Computed values

Calculations on SrAgGe<sub>2</sub> in Pnma with hybrid DFT (HSE06) yield a calculated band gap E<sub>g</sub> of 0.00 eV. Calculations on cubic perovskite SrSiO<sub>3</sub> with hybrid DFT (HSE06) yield a calculated band gap E<sub>g</sub> of 4.73 eV. Calculations on Y<sub>11</sub>Al<sub>20</sub>VO<sub>48</sub> in F222 with hybrid DFT (HSE06) yield a calculated band gap E<sub>g</sub> of 4.16 eV. Calculations on ZrTi<sub>2</sub>N<sub>4</sub> in Pnma with hybrid DFT (HSE06) yield a calculated band gap E<sub>g</sub> of 0.62 eV. With an optimally tuned hybrid with spin-orbit coupling, we obtain for Zn<sub>4</sub>Se<sub>3</sub>S in P-43m a calculated band gap E<sub>g</sub> of 3.05 eV. Calculations on Bi<sub>4</sub>Te<sub>5</sub>S in Cm with HSE06 with spin-orbit coupling yield a calculated band gap E<sub>g</sub> of 0.00 eV. With DD-r2SCANH with spin-orbit coupling, we obtain for ScSb<sub>15</sub>O<sub>24</sub> in Pm a calculated band gap E<sub>g</sub> of 3.98 eV. With hybrid DFT (HSE06), we obtain for Zn<sub>7</sub>Ni<sub>8</sub>SnO<sub>16</sub> in R-3m a calculated band gap E<sub>g</sub> of 1.49 eV. With hybrid DFT (HSE06), we obtain for GdTeBr in Pmmn a calculated band gap E<sub>g</sub> of 2.20 eV. With hybrid DFT (HSE06), we obtain for PrMnO4 in P21/c (remark: 4f levels left out) a calculated band gap E<sub>g</sub> of 2.99 eV. Calculations on Ga<sub>2</sub>TeSe<sub>2</sub> in I4<sub>1</sub>md with DFT (r2SCAN) yield a calculated band gap E<sub>g</sub> of 2.11 eV. Calculations on K2NiF4-type Rb<sub>2</sub>ZnF<sub>4</sub> with hybrid DFT (HSE06) yield a calculated band gap E<sub>g</sub> of 6.73 eV.